DFT results

4H-SiC, Mg_{Si}–B_{C} center, 4H polytype, charge 0, spin 1/2, on the hexagonal site of Si and the quasi-cubic site of C, about C1 symmetry, nucleus: C with 3 Si at 1.86 Å and 1 Mg at 2.15 Å, with the most spin
functional: HSE06
remark: this charge is never the stable one
smallest-magnitude principal component of the carbon-13 HFC tensor: -3.68 MHz
¹³C hyperfine principal value A_2 (intermediate in magnitude): -3.92 MHz
principal ¹³C hyperfine coupling constant of largest magnitude: 134 MHz
core-polarization contribution to the ¹³C isotropic hyperfine coupling constant: -53.2 MHz

cubic diamond (C), Pt_{C}, charge -2, spin 1, about C3v symmetry, nucleus: C with 4 C at 1.52 to 1.55 Å, 3.94 Å from the atom with the most spin, mean of 6 alike
functional: HSE06
remark: the ground state is unsure
smallest-magnitude principal component of the carbon-13 HFC tensor: 20.7 MHz
¹³C hyperfine principal value A_2 (intermediate in magnitude): 20.8 MHz
principal ¹³C hyperfine coupling constant of largest magnitude: 25.4 MHz
core-polarization contribution to the ¹³C isotropic hyperfine coupling constant: -1.15 MHz